Computed values

Q: What does DFT-HSE06 give for Cu₂ZnBr₂I₂ in No. 1?
A: The speed of sound (shear waves, polycrystal) is 1.480 km s⁻¹ and the Debye temperature Θ_D from the average sound velocity is 158.8 K.